{"compound": "In3P2As", "space_group": "Pmn2_1", "method": "DFT (r2SCAN)", "lowest optical phonon at the zone centre (negative if imaginary) [cm⁻¹]": 45.47, "mean lattice thermal conductivity at 300 K [W/(m K)]": 30.19, "mean lattice thermal conductivity at 300 K with a single isotope of each element [W/(m K)]": 30.28}
{"compound": "La2O2Se", "space_group": "P-3m1", "system": "at 2 gigapascals", "method": "DFT (PBEsol)", "calculated band gap [eV]": 2.37}
{"compound": "RbNaPtF6", "space_group": "P312", "method": "DFT (r2SCAN)", "energy of formation [eV/atom]": -2.32}
{"compound": "Bi2STeI2", "space_group": "P3m1", "method": "PET-MAD-S 1.6+D3(BJ) (machine-learned potential)", "bulk modulus [GPa]": 20}
{"compound": "Cu2Pt2AsPS4", "space_group": "Cm", "system": "at 4 gigapascals", "method": "DFT (PBEsol)", "calculated band gap [eV]": 0.00}
{"compound": "GaBa3O", "space_group": "Pm-3m", "method": "MACE-MPA-0 (machine-learned potential)", "volume [Å³/atom]": 32.7}
{"compound": "AlGa2ScN4", "space_group": "Pmm2", "system": "+3% strain applied along the [100] axis", "method": "DFT (r2SCAN)", "energy relative to the unstrained cell [meV/atom]": 7.925, "uniaxial stress, positive in tension [GPa]": 7.093}
{"compound": "Al4Au3Pt3Ca2", "space_group": "Cmmm", "method": "DFT (r2SCAN)", "remark": "doubtful: the cell and its end members may not have kept one structure", "energy of mixing from CaPt3Al2 and CaAu3Al2 in the P6/mmm structure [meV/atom]": 22.95}
{"compound": "SnHgAg2Se2Te2", "space_group": "Fmm2", "method": "vdW-DF3-opt1", "density of states within about 0.2 eV of the Fermi level [states/eV per atom]": 0.127}
{"compound": "AlFeGe", "space_group": "P4/nmm", "system": "sheared by +4.5% between the [110] and [001] axes", "method": "DFT-LDA", "density of states within about 0.2 eV of the Fermi level [states/eV per atom]": 0.589}
{"compound": "CaO2", "space_group": "Cmcm", "method": "BLYP", "volume [Å³/atom]": 15.0}
{"compound": "BiNaK2", "space_group": "F-43m", "method": "DFT (r2SCAN)", "density [g/cm³]": 3.692, "mean distance to the nearest neighbour [Å]": 3.565, "lattice constant a [Å]": 8.233, "mean distance from the Bi site to its 8 nearest neighbours [Å]": 3.565}
{"compound": "ZnRa2F6", "space_group": "P-3m1", "method": "DFT (r2SCAN)", "lowest optical phonon at the zone centre (negative if imaginary) [cm⁻¹]": 77.97, "mean electronic relative permittivity": 2.608, "long-wavelength refractive index (mean over directions)": 1.615, "birefringence (extraordinary less ordinary index)": -0.010}
{"compound": "Zr2ZnN", "space_group": "R3m", "method": "DFT (PBEsol)", "density of states within about 0.2 eV of the Fermi level [states/eV per atom]": 0.652, "mean Fermi velocity [10⁵ m/s]": 3.034, "shear modulus (Hill average) [GPa]": 64.12, "Young's modulus (Hill average) [GPa]": 165.9, "elastic constant C11 [GPa]": 239.5, "elastic constant C12 [GPa]": 93.22}
{"compound": "GaTi2N", "space_group": "R-3m", "system": "at 5 gigapascals", "method": "PBEsol+DMFT", "calculated band gap [eV]": 0.00}
{"compound": "Pd3Ti5", "space_group": "P4/mmm", "method": "vdW-DF2", "density of states within about 0.2 eV of the Fermi level [states/eV per atom]": 0.939}